According to PBEsol, Fe3PtPdNi7 (Pmmm) (+3.6% shear strain between [010] and [001]) has a magnetic moment of 1.13 Bohr magnetons per atom.

According to HSE06, zinc-blende SiGe has a theoretical band gap of 1.09 eV. As measured, Si0.5Ge0.5 (alloy, amorphous) has an optical gap of 1.43 eV (film, hydrogenated a-Si,Ge:H, about 50 at.% Ge, magnetron sputtered, Tauc plot).

According to PBEsol, ZrPd2Sb (P63/mmc) (remark: without LO-TO splitting) has a maximum zone-center phonon frequency (no LO-TO splitting) of 196 cm⁻¹.

According to HSE06, Ca3SnF2 (Cmcm) (at 1 GPa) has a theoretical band gap of 1.51 eV.

At the rev-vdW-DF2 level, HgO (P3221) (+1.5% biaxial strain in the (10-10) plane, other dimensions held) shows an elastic strain energy of 1.405 meV per atom and an average of the two in-plane principal stresses (tension taken as positive) of 1.177 GPa.

At the vdW-DF-cx level, Bi4 Br2 Ru1 (I4/m) ((110) plane strained biaxially by +3%, remaining dimensions unchanged) shows a theoretical band gap of 0.97 eV.

At the mBEEF level, Cu2 Ge1 Te3 (Imm2) (P = 2 GPa) shows a N(E) within ~0.2 eV of E_F of 0.144 states/eV per atom.

At the LDA level, Au1 Cs1 O8 S2 (P-1) (lattice parameters set to RbAuS2O8 values) shows a theoretical band gap of 1.82 eV.

According to PBEsol, Fe4 N3 (I4/mmm) (spins antiparallel between neighbouring (100) planes) has a mass density of 7.404 g/cm^3 and a mean nearest-neighbour (NN) spacing of 1.939 Å.

At the r2SCAN-L level, S3 Sr1 Y2 (P-3m1) (initial space group P-3m1, form 2) shows a V/N of 22.7 Å3/atom.

According to LDA, Co2 Fe1 Ni2 (R3m) has a N(E) within ~0.2 eV of E_F of 1.347 states/eV per atom, a spin polarization ratio near the Fermi energy of -40.50 % and a maximum atom-resolved spin moment of 1.937 μ_B.

At the SevenNet-0 (machine-learned potential) level, Ca1 O6 Sn2 Sr1 (P4/mmm) shows an E_f of -2.17 eV atom⁻¹.

According to r2SCANh, F6 Pt1 Tl2 (P-3m1) (-1.5% uniaxial strain parallel to [1-100]) has a lowest photon energy hν with α ≥ 10 μm⁻¹ of 3.728 eV, a reflectivity R(λ = 589 nm) of 10.26 %, a RI at 589 nm of 1.943, a k at 589 nm of 0.000, a RI at 193 nm of 2.546 and a k at 193 nm of 0.299.

At the r2SCAN level, Sc2Hf2Pd9Pt3 (C2/m) shows a mass density of 13.07 g/cm^3, a mean nearest-neighbour (NN) spacing of 2.801 Å, a unit-cell edge length a of 7.969 Å, a unit-cell edge length b of 7.956 Å, a c of 8.911 Å and a conventional unit cell angle β of 116.5 deg.

According to PBEsol+DMFT, Co2 O7 V2 (C2/c) has a highest long-lived on-site d-electron moment in the paramagnetic (PM) phase of 2.807 μ_B and a largest instantaneous d-electron local moment of 2.848 μ_B.

At the HSE06+BSE level, Ge1 Mg4 O8 Si1 (F-43m) (+0.75% (001) biaxial strain) shows a BSE refractive index at 589 nm of 1.789.

At the r2SCAN0 level, Ga2Al4AsBi5 (P3m1) (+2% biaxial strain in the (11-20) plane) (remark: doubtful) shows a theoretical band gap of 0.53 eV.

At the SOGGA11 level, Al5 Co1 Pt1 Ta1 (Pmm2) (remark: without LO-TO splitting) shows a maximum zone-center phonon frequency (no LO-TO splitting) of 368 cm⁻¹.

According to DD-r2SCANH, NbF5 (P4/n) (at 6 GPa) has a theoretical smallest valence-to-conduction band gap at the same k-point of 9.459 eV.

According to LDA, Co9 Ta2 Ti1 (R3m) has a N(E) within ~0.4 eV of E_F of 1.285 states/eV per atom.

According to r2SCAN, Au1 Pd6 Pt1 (P4/mmm) has a mass density of 14.03 g/cm^3, a mean nearest-neighbour (NN) spacing of 2.766 Å, a unit-cell edge length a of 3.947 Å, a c of 7.832 Å and a mean Pt-site bond distance (CN = 12) of 2.769 Å.

According to r2SCAN+D3(BJ), C4H9PO4S (Pc) has a hole eff. mass (directional harmonic avg.) of 1.767 m_e.

According to r2SCAN, Ru8 Si1 (I4/mmm) (-2.4% uniaxial strain parallel to [110]) has a N(E) within ~0.2 eV of E_F of 0.882 states/eV per atom, an elastic strain energy of 7.756 meV per atom and a σ_uniaxial (tensile > 0) of -7.641 GPa.

At the r2SCAN level, Ge1 O4 Sc2 (R-3m) (P = 3 GPa) shows a relative change in volume ΔV/V_0 of -5.417 %.